First-principles data

Within PET-OMAD-S (machine-learned potential), the (101̄0) surface plane of GaPdMg (space group P6̄2m, #189) (film 14.9 angstroms in thickness) is found to have a surface energy of 1.12 J/m². Within HSE06 hybrid DFT, the (100) surface plane of Sn₂Ag₃Au₄ (space group C2/m, #12) (film 8.7 angstroms in thickness) (remark: doubtful: it includes the strain energy of another functional's geometry) is found to have a surface energy of 0.64 J/m². The (11-20) surface of BaSrTe2 (space group R-3m) (9.6 Å film) was studied in r2SCAN meta-GGA, where its surface energy equals 0.58 J/m². Within MACE-MPA-0 (machine-learned potential), the (010) surface plane of Ru₂Cr (space group Pnma, #62) (film 4.0 angstroms in thickness) is found to have a surface energy of 2.14 J/m². Within EAM (force field), the (110) surface plane of Pt₂Fe (space group I4/mmm, #139) (film 9.6 angstroms in thickness) is found to have a surface energy of 2.60 J/m². Within DFT (PBEsol), the (110) surface of monoclinic AlNbO4 (space group C2/m) (3.6 Å film) is found to have a surface energy of 0.78 J/m². Within MACE-MPA-0 (machine-learned potential), the (112̄0) surface plane of WN₂ (tungsten dinitride) (space group P6₄22, #181) (film 9.7 angstroms in thickness) is found to have a surface energy of 2.14 J/m². The (100) surface of IrNi (space group I41/amd) (3.6 Å film) was studied in DFT (PBEsol), where its surface energy equals 2.87 J/m². Within PET-OMAD-S (machine-learned potential), the (101) surface plane of Hf₂Ge (space group I4/mcm, #140) (film 4.1 angstroms in thickness) is found to have a surface energy of 2.01 J/m². The (112̄0) surface plane of Zn₂MgSrSi₂ (space group P3̄m1, #164) (film 6.3 angstroms in thickness) was studied in MS-PBEl (remark: doubtful: it includes the strain energy of another functional's geometry), where its surface energy equals 0.79 J/m². Within r2SCAN meta-GGA, the (100) surface plane of MoYO₃ (space group Pnma, #62) (film 8.8 angstroms in thickness) (remark: not the ground state) is found to have a surface energy of 1.51 J/m². Within optB88-vdW, the (112̄0) surface plane of Al₅Ga (space group P6̄m2, #187) (film 4.3 angstroms in thickness) (remark: doubtful: it includes the strain energy of another functional's geometry) is found to have a surface energy of 0.88 J/m².